Task: estimate the r²SCAN on HSE06 geometries result for a complex of a substitutional In impurity at the Ga site and a substitutional Mg impurity at the Ga site in wurtzite GaN (P6₃mc, hexagonal) (charge 0, spin 1/2, about C1 symmetry, nucleus: Ga with 4 N at 1.91 to 1.96 Å, 1.91 Å from the atom with the most spin, the highest in isotropic coupling's size of 3 such) (remark: may not be the lowest state of this charge; the cell is far too small for this state; sensitive to the k-mesh; the isotropic part lacks core polarization; in a test radical the isotropic part was over 25% off the all-electron value).
Answer: isotropic ⁶⁹Ga hyperfine coupling a -32.1 MHz and axial ⁶⁹Ga hyperfine coupling b (A∥ = a + 2b) 1.09 MHz

Q: What does DD-PBE0 on HSE06 geometries give for a complex of a substitutional Ca impurity at the Ga site and the O vacancy in β-Ga₂O₃ (C2/m, monoclinic) (charge +2, spin 1/2, on the Ga site with 4 O at a mean 1.84 Å and the O site with 3 Ga at a mean 1.91 Å, about C1 symmetry, nucleus: Ga with 6 O at 1.92 to 2.08 Å, 2.06 Å from the atom with the most spin) (remark: the isotropic part lacks core polarization)?
A: The isotropic ⁶⁹Ga hyperfine coupling a is -47.3 MHz and the axial ⁶⁹Ga hyperfine coupling b (A∥ = a + 2b) is -0.27 MHz.

Q: What does HSE give for a complex of a substitutional Ga impurity at the Zr site and a substitutional Nb impurity at the Zr site in monoclinic ZrO₂ (charge -1, spin 1/2, about C1 symmetry, nucleus: Ga with 5 O at 1.93 to 2.09 Å, part of the defect, 3.15 Å from the atom with the most spin) (remark: the isotropic part lacks core polarization)?
A: The isotropic ⁶⁹Ga hyperfine coupling a is 105 MHz and the axial ⁶⁹Ga hyperfine coupling b (A∥ = a + 2b) is 1.05 MHz.

Task: estimate the r²SCAN on HSE06 geometries result for a complex of a substitutional S impurity at the As site and the Ga vacancy in zincblende GaAs (F-43m, cubic) (charge -1, spin 1/2, about Cs symmetry, nucleus: Ga with 4 As at 2.46 to 2.50 Å, 2.47 Å from the atom with the most spin, mean of 2 alike) (remark: the isotropic part lacks core polarization; in a test radical the isotropic part was over 25% off the all-electron value).
Answer: isotropic ⁶⁹Ga hyperfine coupling a 29.9 MHz and axial ⁶⁹Ga hyperfine coupling b (A∥ = a + 2b) 10.1 MHz

Q: What does PBEsol on HSE06 geometries give for a complex of a substitutional Ga impurity at the Al site and a substitutional N impurity at the O site in α-Al₂O₃ (charge 0, spin 1/2, about C1 symmetry, nucleus: Ga with 1 N at 1.89 Å and 5 O at 1.90 to 2.09 Å, part of the defect, 1.89 Å from the atom with the most spin) (remark: the isotropic part lacks core polarization)?
A: The isotropic ⁶⁹Ga hyperfine coupling a is -80.8 MHz and the axial ⁶⁹Ga hyperfine coupling b (A∥ = a + 2b) is 3.88 MHz.

Q: What does HSE give for a complex of substitutional Ga and substitutional Te in diamond cubic Si (charge 0, spin 1/2, about C3v symmetry, nucleus: Ga with 3 Si at 2.37 Å and 1 Te at 2.72 Å, part of the defect, 4.32 Å from the atom with the most spin) (remark: the cell is far too small for this state; sensitive to the k-mesh; the isotropic part lacks core polarization)?
A: The isotropic ⁶⁹Ga hyperfine coupling a is 18.4 MHz and the axial ⁶⁹Ga hyperfine coupling b (A∥ = a + 2b) is 3.47 MHz.

Task: estimate the DD-PBE0 on HSE06 geometries result for Al on Ti's site next to Ga on Ti's site in rutile TiO2 (P42/mnm) (charge -1, spin 1/2, about C1 symmetry, nucleus: Ga with 6 O at 1.94 to 2.06 Å, part of the defect, 2.06 Å from the atom with the most spin) (remark: this charge is never the stable one; the isotropic part lacks core polarization).
Answer: isotropic ⁶⁹Ga hyperfine coupling a -52.2 MHz and axial ⁶⁹Ga hyperfine coupling b (A∥ = a + 2b) -0.73 MHz

Q: What does HSE give for a complex of a substitutional Cd impurity at the Ga site and the P vacancy in zincblende GaP (F-43m, cubic) (charge +1, spin 1/2, about Cs symmetry, nucleus: Ga with 4 P at 2.36 to 2.39 Å, 3.7 Å from the atom with the most spin, mean of 2 alike) (remark: this charge is never the stable one; the isotropic part lacks core polarization)?
A: The isotropic ⁶⁹Ga hyperfine coupling a is 24.2 MHz and the axial ⁶⁹Ga hyperfine coupling b (A∥ = a + 2b) is 1.74 MHz.

Q: What does HSE give for a complex of a substitutional Ga impurity at the Hf site and a substitutional Ga impurity at the Hf site in ZrHfO₄ (Pc, monoclinic) (polar orthorhombic phase, Hf and Zr in alternate (001) planes, charge -1, spin 1/2, about C1 symmetry, nucleus: Ga with 4 O at 1.90 to 1.97 Å, part of the defect, 2.7 Å from the atom with the most spin) (remark: this charge is never the stable one; the isotropic part lacks core polarization)?
A: The isotropic ⁶⁹Ga hyperfine coupling a is -19.3 MHz and the axial ⁶⁹Ga hyperfine coupling b (A∥ = a + 2b) is 0.47 MHz.

Task: estimate the r²SCAN on HSE06 geometries result for a complex of a substitutional Ga impurity at the Zn site and a substitutional N impurity at the O site in wurtzite ZnO (P6₃mc, hexagonal) (charge +1, spin 1/2, about Cs symmetry, nucleus: Ga with 3 O at 1.87 to 1.88 Å and 1 N at 1.89 Å, part of the defect, 1.89 Å from the atom with the most spin) (remark: the isotropic part lacks core polarization; in a test radical the isotropic part was over 25% off the all-electron value).
Answer: isotropic ⁶⁹Ga hyperfine coupling a -106 MHz and axial ⁶⁹Ga hyperfine coupling b (A∥ = a + 2b) 2.35 MHz

Q: What does HSE give for a complex of a substitutional F impurity at the C site and a substitutional Ga impurity at the Si site in 4H-SiC (4H polytype, charge +1, spin 1/2, on the hexagonal site of Si and the quasi-cubic site of C, about C1 symmetry, nucleus: Ga with 3 C at 1.94 to 1.95 Å, part of the defect, 3.44 Å from the atom with the most spin) (remark: this charge is never the stable one; the isotropic part lacks core polarization)?
A: The isotropic ⁶⁹Ga hyperfine coupling a is 38.4 MHz and the axial ⁶⁹Ga hyperfine coupling b (A∥ = a + 2b) is 17.8 MHz.